Calculated properties

## TbCoSi3 (I4mm), electrons
r2SCAN + spin-orbit coupling results
remark: The undoped crystal's own electrons and holes change the coefficient by 10 μV/K or more up to 10²¹ per cm³ at 300 K, up to 10²¹ at 600 K and up to 10²¹ at 900 K, and the second set's often at heavier doping and lower temperature too. Those values, of which some even have their sign reversed, hang on the overlap, and on giving electrons and holes the same relaxation time
S (300 K, doping 1e+18 cm⁻³): 1 μV K⁻¹
S (300 K, doping 1e+19 cm⁻³): 1 μV K⁻¹
S (300 K, doping 1e+20 cm⁻³): 1 μV K⁻¹
S (300 K, doping 1e+21 cm⁻³): -1 μV K⁻¹

## monoclinic Mg5CdO6 (C2/m), n-type carriers
r2SCAN + spin-orbit coupling results
S (300 K, doping 1e+18 cm⁻³): -356 μV K⁻¹
S (300 K, doping 1e+19 cm⁻³): -170 μV K⁻¹
S (300 K, doping 1e+20 cm⁻³): -49 μV K⁻¹

## monoclinic Ta2PtSe7 (C2/m), n-type carriers
r2SCAN + spin-orbit coupling results
remark: The undoped crystal's own electrons and holes change the coefficient by 10 μV/K or more up to 10²⁰ per cm³ at 300 K, up to 10²¹ at 600 K and up to 10²¹ at 900 K, and the second set's often at heavier doping and lower temperature too. Those values hang on the overlap, and on giving electrons and holes the same relaxation time. r2SCAN can close a real gap. HSE06 gives these bands no gap
S (300 K, doping 1e+18 cm⁻³): -8 μV K⁻¹
S (300 K, doping 1e+19 cm⁻³): -8 μV K⁻¹
S (300 K, doping 1e+20 cm⁻³): -5 μV K⁻¹
S (300 K, doping 1e+21 cm⁻³): -32 μV K⁻¹

## luzonite-type In0.25Ga0.75P (P-43m), n-type carriers
HSE06 + spin-orbit coupling results
S (300 K, doping 1e+18 cm⁻³): -266 μV K⁻¹
S (300 K, doping 1e+19 cm⁻³): -113 μV K⁻¹
S (300 K, doping 1e+20 cm⁻³): -107 μV K⁻¹
S (300 K, doping 1e+21 cm⁻³): -51 μV K⁻¹